First-principles data

With RPBE, we obtain for diffusion of the pair of substitutional Si and a vacancy on Ta sites along the (10-13) twin boundary in WC-type TaN (remark: not checked against measurements) a migration barrier along [1-210] of 2.35 eV and a migration barrier along [30-3-2] of 5.33 eV.

Calculations on the O atom (of those within 4 Å) whose 1s level changes most at an O vacancy holding two H (charge 0) in amorphous In$_2$O$_3$ (a-In$_2$O$_3$) with r2SCAN ΔSCF (remark: not checked against measurements; a learned potential made the glass; some sites aren't minima in HSE06; some sites include a lasting rearrangement of the glass) yield an O 1s core-level shift (CLS) averaged over 7 sites and referenced to the mean O binding energy in the defect-free film of -0.04 eV, a lowest of 7 site-resolved oxygen 1s binding-energy shifts, with the oxygen mean in the defect-free film taken as zero of -0.33 eV, an O 1s core-level binding energy shift relative to the O average in the defect-free film (maximum over 7 sites) of 0.25 eV, a 1σ scatter in ΔE$_B$(O 1s) over 7 sites of 0.22 eV, an average O 1s chemical shift for oxygen bonded to 3 In (3 sites, relative to the mean oxygen binding energy in the defect-free film) of -0.24 eV and an average O 1s chemical shift for oxygen bonded to 4 In (4 sites, relative to the mean oxygen binding energy in the defect-free film) of 0.12 eV.

With ωB97M-V/SMD//B3LYP-D4, we obtain for the aqueous reaction of HF with Si(OH)$_3$–NHSi(NH$_2$)$_3$ (a molecular model of silicon nitride) to cleave the Si–N linkage (associative attack at 1 molar etchant, with 3 more water molecules included explicitly) (remark: this method missed its lab check; ωB97M-V's Si-N barriers are far below those from measured etch rates) an overall free-energy barrier ΔG‡ (25 °C, largest climb from the reactants or any earlier minimum) of 45.1 kJ/mol, a log10 k (Eyring, per bond, k in s⁻¹, 25 °C, 1 M etchant) of 4.9 and a log k$_2$ (Eyring, per bond, k$_2$ in M⁻¹ s⁻¹, 25 °C, infinite dilution) of 7.5.

Calculations on an isolated 1.11 nm thick (10-11) slab of titanium (P6$_3$/mmc) (conduction along [1-210] at 300 K, 10 layers of atoms, each face ending in Ti and cut 0.37 Å above the layer beneath) with PBEsol on rescaled r2SCAN geometries (remark: not checked against measurements; functionals differ widely on its moments) yield a ballistic conductance per unit width G/W of 8.38 G₀/nm, a ballistic conductance per unit cross-sectional area of 0.590 ×10¹⁵ S/m², a ballistic G/A as a fraction of the bulk value of 0.904, a conductivity normalised by its bulk value at the same constant τ of 0.483 and a max(G$_{up}$, G$_{down}$)/G$_{total}$ in the ballistic limit of 50 %.